Simulation summary

compound; system; method; result
Si(100)-(2×1):H surface (one H per dimer atom) after substitution of F for H at 5.1 sites/nm²; recoil ejection of F from the surface, kick along the outward normal to the F atom, which has 1 F-Si bond to the surface and is outermost, 1.18 nm² cell at 0 K, one trajectory after a recoil of 6.846 eV; r2SCAN molecular dynamics; "restoring force on F at 6.76 fs 4.07 eV/Å; restoring force on F at 14.92 fs 3.11 eV/Å; restoring force on F at 23.92 fs 2.29 eV/Å; restoring force on F at 35.92 fs 1.17 eV/Å; restoring force on F at 52.42 fs 0.48 eV/Å"
α-cristobalite SiO2(101) at a coverage of 4.9 F/nm²; recoil ejection of F from the surface, kick along the outward normal to the F atom, which has 1 F-Si bond to the surface and is outermost, 1.63 nm² cell at 0 K, one trajectory after a recoil of 8.315 eV; r2SCAN molecular dynamics; "restoring force on F at 6.14 fs 5.16 eV/Å; restoring force on F at 13.64 fs 4.10 eV/Å; restoring force on F at 23.45 fs 2.31 eV/Å; restoring force on F at 33.95 fs 1.17 eV/Å; restoring force on F at 49.29 fs 0.64 eV/Å; restoring force on F at 66.99 fs 0.32 eV/Å"